DFT results

Bi₂YInO₆ in Pc, biaxially strained by +2.4% in the (001) plane | PBEsol | volume 14.8 Å3/atom
Hf₃FeRh₂ in P4/mmm, biaxially strained by +1.2% in the (001) plane | r2SCAN | length of lattice vector a 3.255 angstrom | unit cell dimension c 9.488 angstrom | crystal density 13.16 g/cm³ | mean nearest-neighbour distance 2.768 angstrom | distance from rhodium to the closest atom in its first coordination shell 2.782 angstrom | maximum first-shell bond length around rhodium 3.255 angstrom